Task: estimate the PBEsol+DMFT result for Li substituting for Cu in TaCo4Cu [F-43m] (1 in 4).
Answer: largest paramagnetic-state d-shell local moment at long times 0.425 Bohr magnetons and max. instantaneous d moment 1.496 Bohr magnetons

Task: estimate the BEEF-vdW result for Hf₄TaMo₃Ge₄ [Pm].
Answer: DOS near EF (about ±0.4 eV) 0.376 states/eV per atom and alloy formation enthalpy from the Pnma parent compounds HfMoGe and HfTaGe -21.93 meV/atom